Compound & Space group & Case & Method & Result \\
\hline
BaSr3Zn2 & P4mm & +2% uniaxial strain along [001] & PBEsol+D3(BJ) & DOS within ~0.2 eV of E$_F$ 0.784 states/eV per atom; strain energy per atom 1.484 meV/atom; uniaxial tensile stress (negative in compression) 0.687 GPa \\
In$_3$NPAs & P3m1, no. 156 & at a pressure of 4 GPa & rMS-RPBEl & DOS within ~0.2 eV of E$_F$ 0.108 states/eV per atom \\
Na$_2$Cu$_2$HfTe$_4$ & C2/m, no. 12 & - & DFT (r2SCAN) & DOS within ~0.2 eV of E$_F$ 0.090 states/eV per atom \\
TiRhNiCu & Pmmm, no. 47 & - & DFT (LDA) & DOS within ~0.2 eV of E$_F$ 0.269 states/eV per atom; Fermi velocity averaged over the Fermi surface 3.091 10⁵ m/s \\